LDA gives Ta_Se in beta-GaSe (1 of 16 replaced) (remark: doubtful: it includes the strain energy of another functional's geometry) an energy of substitution of 4.76 eV.

HSE06 gives Sb_Se (site 6 of 6) in trigonal TiMo₂Se₆ (space group P3m1) (1 of 24 replaced) (remark: doubtful: it includes the strain energy of another functional's geometry) an energy of substitution of 2.18 eV.

r2SCAN+SOC gives Cd_Hg (site 3 of 5) in trigonal Hg₅ZnTe₆ (space group P3m1) (1 of 15 replaced) an energy of substitution of -0.62 eV.

MACE-MPA-0+D3(BJ) (machine-learned potential) predicts that Si substituting for Ge in Ag2GeTe3 (space group Cc) (1 in 6) has an energy of substitution of -0.01 eV.

r2SCAN gives Sb substituting for Zn in CdZnGeO4 (space group Imma) (1 in 4) (remark: doubtful) an energy of substitution of 3.33 eV.

r2SCAN predicts that Cu_Ni in ε-Ni₃N (1 of 18 replaced) has an energy of substitution of 0.40 eV.

PBEsol predicts that Cl_O (next to 1 Nb) in orthorhombic ZrNbO₄F (space group P222₁) (1 of 16 replaced) has an energy of substitution of 2.50 eV.

MACE-MPA-0 (machine-learned potential) gives Bi_P in chalcopyrite-type CuPN₂ (1 of 8 replaced) an energy of substitution of 3.95 eV.

HSE06 gives Ga_Al in tetragonal BaZn₂AlSn (space group I4mm) (1 of 5 replaced) an energy of substitution of -0.28 eV.

PET-MAD-S 1.6 (machine-learned potential) gives In_Zn (site 6 of 7) in monoclinic CdZn₇Te₈ (space group Cm) (1 of 21 replaced) an energy of substitution of 0.55 eV.

PBEsol predicts that Fe substituting for Au in NbAu2 (space group P6/mmm) (1 in 18) has an energy of substitution of 0.68 eV.

HSE06 predicts that Al_Ge in cubic BaAuGe (space group P2₁3) (1 of 8 replaced) has an energy of substitution of 0.08 eV.

r2SCAN predicts that Bi_Sn in cubic Pd₃Sn₂S₂ (space group I2₁3) (1 of 8 replaced) (remark: doubtful: the cell may not be fully relaxed) has an energy of substitution of 0.15 eV.

r2SCAN predicts that Ga_As in tetragonal Hf₄IrAs (space group P4/mcc) (1 of 4 replaced) has an energy of substitution of 0.92 eV.

mBEEF predicts that Pt_Hf (site 2 of 3) in monoclinic Hf₃ZrS₇Se (space group Pm) (1 of 6 replaced) (remark: doubtful: it includes the strain energy of another functional's geometry) has an energy of substitution of 5.04 eV.

PET-OMAD-S (machine-learned potential) predicts that Al_Ge in tetragonal CaAu₂Ge₂ (space group I4/mmm) (1 of 10 replaced) has an energy of substitution of -0.38 eV.

PBEsol predicts that C_P in orthorhombic ZnSnPSb (space group I2₁2₁2₁) (1 of 8 replaced) has an energy of substitution of 2.78 eV.

HSE06 predicts that Al substituting for In in SrPt4In (space group F-43m) (1 in 4) (remark: doubtful: it includes the strain energy of another functional's geometry) has an energy of substitution of 0.32 eV.

MACE-MPA-0 (machine-learned potential) predicts that W_Bi in cubic Pd₃Bi₂S₂ (space group I2₁3) (1 of 8 replaced) has an energy of substitution of 3.30 eV.

r2SCAN+D3(BJ)-ATM predicts that Ba_Rb in tetragonal RbLaMo₂O₈ (space group P4/nnc) (1 of 4 replaced) has an energy of substitution of -1.07 eV.

HSE06+D3(BJ) predicts that Au substituting for Ta (site 1 of 2) in 4Hb-TaS2 (space group P63/mmc) (1 in 12) has an energy of substitution of 5.27 eV.

PET-OMAD-S (machine-learned potential) predicts that K substituting for Sr in Sr2PdGa10 (space group I4/mmm) (1 in 4) has an energy of substitution of 1.47 eV.

MACE-MPA-0 (machine-learned potential) predicts that Al_Ga (site 2 of 2) in monoclinic In₂GeGa₂Te₅ (space group Cm) (1 of 6 replaced) has an energy of substitution of -0.12 eV.

WC predicts that Te_Se (site 2 of 3) in triclinic Pb₇S₄Se₃ (space group P1) (1 of 6 replaced) (remark: doubtful: it includes the strain energy of another functional's geometry) has an energy of substitution of 0.77 eV.

r2SCAN predicts that Ni substituting for Zn in Mg5Zn3 (space group P63/mcm) (1 in 12) has an energy of substitution of -0.05 eV.

LDA predicts that Si_Sb (next to 4 Ga) in tetragonal InGaPSb (space group P4̄m2) (1 of 8 replaced) (remark: doubtful: it includes the strain energy of another functional's geometry) has an energy of substitution of 0.58 eV.

SevenNet-0 (machine-learned potential) gives Te_S (4-fold site) in rhombohedral Zr₅S₈ (space group R3̄m) (1 of 32 replaced) an energy of substitution of 1.28 eV.

BEEF-vdW predicts that Cu_Ni in orthorhombic NiAl₃ (space group Pmmm) (1 of 8 replaced) (remark: doubtful: it includes the strain energy of another functional's geometry) has an energy of substitution of 0.81 eV.

PET-OMat-S (machine-learned potential) gives Bi_Sb in trigonal CsRbCd₂Sb₂ (space group P3̄m1) (1 of 8 replaced) an energy of substitution of 0.30 eV.

r2SCAN+rVV10 predicts that Bi_Ta in tetragonal NiTa₂O₆ (space group P4₂/mnm) (1 of 8 replaced) has an energy of substitution of 7.95 eV.

r2SCAN predicts that Na substituting for Sc in ScTe (space group P63/mmc) (1 in 16) has an energy of substitution of -0.15 eV.

PBEsol predicts that Bi_S in tetragonal Mg₂CuInS₄ (space group I4̄2m) (1 of 16 replaced) (remark: doubtful) has an energy of substitution of 3.25 eV.